Calculated properties

We ran r²SCAN on the point defect V_{Sc}⁰ in CoIrSc₂ [Fm3̄m, #225] (32-atom cell) (remark: doubtful) and found that its net spin moment of the cell is 4.698 μB.

We ran optB86b-vdW+U on the point defect Nb_{Si} in copper metasilicate (CuSiO₃) [Pmma, #51] (1 in 8) (remark: not the ground state) and found that its net spin moment of the cell is 7 μB and its largest spin moment on one atom is 0.742 μB.

We ran TM on the point defect Ge_{O} in rocksalt calcium oxide (3.7% Ge) and found that its net spin moment of the cell is 2 μB and its largest spin moment on one atom is 0.707 μB.

We ran r²SCAN on the point defect As_{Co} in α-cobalt [P6₃/mmc, #194] (1 in 36) (remark: doubtful) and found that its net spin moment of the cell is 60.37 μB.

When the point defect Oᵢ⁰ in RuScSr₂O₆ [R3̄, #148] (30-atom cell) is calculated with mTASK (remark: not the ground state), the net spin moment of the cell is 9 μB and the largest spin moment on one atom is 2.164 μB.

We ran r²SCAN on the point defect Al_{As}⁰ (site 6 of 7) in Al₅Ga₃As₇Sb [Cm, #8] (32-atom cell) (remark: doubtful: the moment doesn't fit the electron count, so bands are partly filled on this k-mesh) and found that its net spin moment of the cell is 1.083 μB and its largest spin moment on one atom is 0.170 μB.

When boron at the zinc position in zinc-blende ZnS (substitution level 1/27) is calculated with r²SCAN-L (remark: doubtful), the net spin moment of the cell is 0.249 μB and the largest spin moment on one atom is 0.035 μB.

We ran GGA-PBEsol on the point defect C_{O} (next to 3 Al) in CaTi2O4-type magnesium aluminate (2.5% C) and found that its net spin moment of the cell is 2 μB and its largest spin moment on one atom is 0.998 μB.

When Hg substituting for Al in delafossite AgAlO2 [R-3m] (1 in 7) is calculated with GGA-PBEsol (remark: doubtful: the moment doesn't fit the electron count, so bands are partly filled on this k-mesh), the net spin moment of the cell is 0.860 μB and the largest spin moment on one atom is 0.107 μB.

We ran GGA-PBEsol on the point defect Cr_{Ta} in tantalum pentoxide (Ta₂O₅) [Pmmn, #59] (6.25% Cr) and found that its net spin moment of the cell is 1 μB.

When the point defect Ge_{Nb} in fergusonite lutetium niobate (1 in 4) is calculated with r²SCAN+D3(BJ)-ATM, the net spin moment of the cell is 1 μB and the largest spin moment on one atom is 0.192 μB.

When the point defect V_{P}⁰ (site 3 of 4) in Ga₆InP₇ [P1, #1] (28-atom cell) is calculated with DFT-LDA (remark: doubtful), the net spin moment of the cell is 0.000 μB and the largest spin moment on one atom is 0.000 μB.

When the point defect V_{Sr}⁰ (9-fold site) in Sr₂As [I4/mmm, #139] (30-atom cell) is calculated with HSE (remark: doubtful), the net spin moment of the cell is 2 μB.

We ran r²SCAN on the point defect Ni_{Fe} in CuFe₂Hf₃ [P4/mmm, #123] (1 in 8) (remark: doubtful) and found that its net spin moment of the cell is 1.925 μB and its largest spin moment on one atom is 1.094 μB.

When the point defect V_{N}⁰ (site 3 of 8) in ordered In₀.₁₂₅Al₀.₈₇₅N [Pm, #6] (32-atom cell) is calculated with DFT-LDA (remark: doubtful: the moment doesn't fit the electron count, so bands are partly filled on this k-mesh), the net spin moment of the cell is 0.537 μB and the largest spin moment on one atom is 0.127 μB.

When the point defect Nᵢ⁰ in Al₃GaIn₃N₇ [Cm, #8] (42-atom cell) is calculated with r²SCAN+rVV10, the net spin moment of the cell is 1 μB and the largest spin moment on one atom is 0.246 μB.